Task: estimate the ωB97X-D3(BJ) result for the gas-phase protonolysis TS for SiCl(CH3)3 + PH3 → CH3Si(CH3)2PH2 + HCl (spin multiplicity 1, reaction step 2/2).
Answer: silicon–chlorine distance for the bond that the reaction cleaves 3.56 Å, Mayer bond order of the reaction's scissile Si–Cl bond 0.07, hydrogen–phosphorus distance for the bond that the reaction cleaves 1.46 Å, Mayer bond order of the reaction's scissile H–P bond 0.78, r(Si–P) for the bond made in the reaction 2.29 Å and Mayer bond order of the Si–P bond formed in the reaction 0.83

Task: estimate the ωB97X-D3(BJ) result for the product complex of the gas-phase ligand exchange ReCl5 + SiH3N(CH3)2 → Re(N(CH3)2)Cl4 + SiH3Cl (2S+1 = 3).
Answer: r(Si–Cl) for the bond made in the reaction 2.07 Å and Mayer bond order of the Si–Cl bond formed in the reaction 1.05